Simulation summary

compound & system & theory & remark & nuclear quadrupole coupling constant C_Q of ¹⁷O [MHz] & asymmetry ηQ of the quadrupole coupling tensor \\
\hline
melt-quenched amorphous InGaZnO4 (quench rate 3 K/ps) & O atom (bonded to 1 In, 1 Ga and 2 Zn; 2.56 Å from the defect) at an O vacancy (charge +2; the missing O was bonded to 2 Ga and 2 Zn; nearest metals Ga at 2.1 Å, Zn at 2.2 Å, Zn at 2.3 Å, Ga at 2.3 Å and In at 3.4 Å) & DFT (r2SCAN) & such values missed their lab check; a learned potential made the glass & -3.90 & 0.78 \\